First-principles data

Ca6Au5Sb (space group Immm) by r²SCAN => shear modulus 25 GPa, Young's modulus 64 GPa
Mo2Si2Te7 (space group P312) by r²SCAN+D4 => net moment 0.00 μB per atom
GaSn3I5BrCl3(0001) slab (space group P-3) by HSE06, as a correction to r²SCAN+rVV10 => ionisation energy by HSE06 7.50 eV
Co2Si5 (space group P-3m1) by r²SCAN => density 4.58 g/cm³, energy above competing phases 32 meV/atom, cohesive energy 5.00 eV/atom, states at Fermi level 0.26 per eV per atom
AgCuGaBS4 (space group P2221), (011) surface by r²SCAN+rVV10 => surface energy 0.58 J/m²
K2GeTeS2 (space group C2/m) by r²SCAN+rVV10 => volume 30.6 Å³ per atom
Mg2TiGeO6 (space group R3) by HSE06 => computed band gap 5.03 eV
Zn3CoSe4 (space group I-42m) by r²SCAN => density 5.28 g/cm³, energy above competing phases 9 meV/atom, cohesive energy 3.11 eV/atom
Lu8Zr7N6 (space group R3m) by r²SCAN => bulk modulus 114 GPa
Ti2CdN (space group C2/m) by r²SCAN => energy of formation -1.10 eV per atom
BSe (space group P63mc) by G0W0 with the Wannier-Mott model (from r²SCAN) (remark: estimated for the indirect exciton, with the direct one at 3.90 eV, and with the binding by the Wannier-Mott model) => computed optical gap by G0W0 and the Bethe-Salpeter equation 2.84 eV
Sc2AlN (space group P63/mmc) by r²SCAN => volume 16.1 Å³ per atom
Fe2CoAs (space group F-43m) by r²SCAN => volume 11.6 Å³ per atom
BaLaYSnOS (space group P4/nmm) by r²SCAN+rVV10 => shear modulus 36 GPa, Young's modulus 92 GPa
α-SrTa2O6 by HSE06, of the electrons alone, at long wavelengths => birefringence 0.157, refractive index 2.045
PdPtTlIn (space group Cmcm) by PBEsol => bulk modulus 114 GPa
BiO(NO3) (space group P21/c) by optB86b-vdW => net moment 0.00 μB per atom
PtGe3O8 (space group C2/m) by r²SCAN => density 7.71 g/cm³, energy above competing phases 7 meV/atom, cohesive energy 4.85 eV/atom
AuHf15Ti7NbO48 (space group Cmm2) by r²SCAN => density 7.86 g/cm³, energy above competing phases 71 meV/atom, cohesive energy 7.23 eV/atom
WAs2O7 (space group P21/c) by r²SCAN+U => computed band gap 3.99 eV
CuNb7S16 (space group P2/c) by r²SCAN+rVV10 => largest atomic moment 0.27 μB, magnetisation 0.00 T, size of the spin polarisation at Fermi level 0.00 %, lead of parallel spins over the best other order -13 meV per magnetic atom
IrO2H (space group R-3m) by HSE06 => computed band gap 3.26 eV
Tl2YSb4O12Cl (space group P-31c) by r²SCAN+rVV10 => density 6.34 g/cm³, energy above competing phases 8 meV/atom, cohesive energy 4.60 eV/atom
Ce2O(PO4)2 (space group Cmce) by r²SCAN+U => energy of formation -3.13 eV per atom
Mn5Al4Bi (space group P4/nmm) by r²SCAN => volume 16.3 Å³ per atom
AgVTeO6 (space group P-31c) by r²SCAN => shear modulus 28 GPa, Young's modulus 75 GPa
Ta5CN4 (space group R-3m) by r²SCAN => density 14.90 g/cm³, cohesive energy 7.84 eV/atom, states at Fermi level 0.106 per eV per atom
LiBiIn4Al4F30 (space group P-1) by r²SCAN+rVV10 => net moment 0.00 μB per atom
spinel MgSc2Se4 (space group Fd-3m), (311) surface by r²SCAN => surface energy 0.67 J/m²
TiNb(PO4)3 (space group R3c) by HSE06 => net moment 0.00 μB per atom
V4Mn5Co (space group P4/m) by r²SCAN => density 6.92 g/cm³, energy above competing phases 11 meV/atom, cohesive energy 4.17 eV/atom, states at Fermi level 0.52 per eV per atom
LiNi2Al(111) slab (space group Fm-3m) by r²SCAN => surface energy 1.68 J/m²